formula	symmetry	system	functional	cutoff frequency for 50% of the phonon heat transport in 100 nm grains [1/cm]	cutoff frequency for 90% of the phonon heat transport in 100 nm grains [1/cm]
lanthanum oxysulfate (La2O2(SO4))	C2/c	T = 300 K	r²SCAN	83	364
ZnNiF6	R-3	at 300 K	r²SCAN+U	73	151
Ca2InAlSe5	Cmc21	T = 300 K	r²SCAN+rVV10	56	167
MnV4Se8	F-43m	at 600 K	r²SCAN	48	88
BaFe2Se3	Pmc21	at 300 K	r²SCAN+rVV10	48	203
Sr2GdBiO6	P21/c	T = 600 K	r²SCAN	58	187
Ba2Ag2NpS5	C2/m	T = 300 K	r²SCAN+rVV10	41	95
Ag3InGa2Se6	I-4	T = 300 K	r²SCAN+rVV10	35	95